Computed values

Compound; Symmetry; Method; Calculated band gap [eV]
InBi2K3S6; C2/m, No. 12; r²SCAN+rVV10; 2.1